DFT results

Crystal	Space group	Case	Theory	Result
GdLuO3	P6_3/mmc, No. 194	in the GdScO3 lattice	DFT-PBEsol	largest local magnetic moment (spin contribution) 6.761 μ_B
Al2CuMo	P4/mmm, No. 123	+2.4% biaxial strain in (100), no Poisson relaxation	rSCAN	electronic DOS in a window of about ±0.2 eV centered on the Fermi energy 0.674 states/eV per atom; Fermi-surface average of vF 3.191 10⁵ m/s; strain-induced change in total energy 16.49 meV atom⁻¹; mean in-plane stress σ∥ (positive = tensile) 7.534 GPa